Calculated properties

3C-carborundum, Au_Si defect, 3C polytype, charge +1, spin 1, about C1 symmetry, nucleus: Au with 4 C at 2.10 to 2.12 Å, part of the defect, 2.12 Å from the atom with the most spin | HSE06 (remark: transition-metal guests' couplings missed their lab check; the ground state is unsure; the orbital term is left out, and may be large) | smallest-magnitude principal value of the ¹⁹⁷Au hyperfine tensor -63.6 MHz | intermediate-magnitude principal value of the ¹⁹⁷Au hyperfine tensor -67.1 MHz | A(¹⁹⁷Au) principal value (largest in magnitude) -99.3 MHz | core-polarization term of ¹⁹⁷Au A_iso -14.1 MHz